Computed values

- Al(CH3)2Cl* dissociation to Al(CH3)2* and Cl* on the Al/Ni-terminated NiAl(110) surface at a preadsorbed PF3 coverage of 3.2 nm⁻², A = 0.94 nm²: rev-vdW-DF2 (remark: this method missed its lab check on clean surfaces' barriers; no saddle was found on the path) E_a,app along the proposed path (gas-phase reactant as reference) -0.69 eV, E_max(covered) − E_max(clean) along the proposed path, each referenced to the gas 0.26 eV
- Co(CO)3(NO)* → Co(CO)3* + NO* on the (110) face of CoAl, Al/Co-terminated, with 2.2 CH3CH(CH2)CH3 nm⁻² preadsorbed, A = 0.91 nm²: r2SCAN+rVV10//rev-vdW-DF2 (remark: the same calculation in rev-vdW-DF2 missed its lab check on clean surfaces' barriers; the layer rearranges into a higher form than its reference, and a lower one may exist; the barrier may be far too high, as the top wasn't joined to the reactant; no saddle, as the path falls straight to the products; the slab's lower magnetic state isn't used) E_a,app along the proposed path (gas-phase reactant as reference) -2.90 eV
- the reaction Si2H6* → 2 SiH3* on Mo(321) precovered with 5.4 Si per nm², 1.11 nm² cell: RPBE//rev-vdW-DF2 (remark: the barrier may be far too high, as the top wasn't joined to the reactant; no saddle, as the path falls straight to the products; further bonds break past the saddle) E_a,app along the proposed path (gas-phase reactant as reference) -1.02 eV
- the reaction Al(CH3)2F* → Al(CH3)F* + CH3* on Rh(100): RPBE//rev-vdW-DF2 (remark: no saddle, as the path falls straight to the products; a reactant or product has no intact minimum) E_a,app along the proposed path (gas-phase reactant as reference) -0.16 eV
- decomposition Al(C2H5)2I* → Al(C2H5)I* + C2H5* on θ-CuAl2(101) with Al/Cu termination: rev-vdW-DF2 (remark: this method missed its lab check; the barrier may be far too high, as the path may not begin at the reactant's lowest pose; no saddle was found on the path) E_a,app along the proposed path (gas-phase reactant as reference) -1.19 eV
- reaction I2* → 2 I* on Ru/Si-terminated CsCl-type RuSi(110): RPBE//rev-vdW-DF2 (remark: no saddle, as the path falls straight to the products; a reactant or product has no intact minimum) E_a,app along the proposed path (gas-phase reactant as reference) -0.65 eV